| Formula | Space group | Case | Functional | Remark | Shear strain (engineering) at peak stress [%] |
|---|---|---|---|---|---|
| LiTaO3 | R3c | LiNbO3-type structure, in shear on (01-12) along [0-111], other stresses relaxed | PBEsol | not checked against measurements | 17.5 |